Al1 O32 Ti15 (Cm), (010) facet, on: anion | r²SCAN+U | CH₃ adsorption energy at an anion site -1.74 eV
K7 Mo3 O13 (P-1), (100) facet, on: anion | r²SCAN+U | CH₃ adsorption energy at an anion site -1.39 eV